Computed values

CuNi₃Co₂(100) surface (space group P4/mmm), outermost layer Co₂Cu, subsurface 3 Ni by r2SCAN meta-GGA → work function Φ 4.44 eV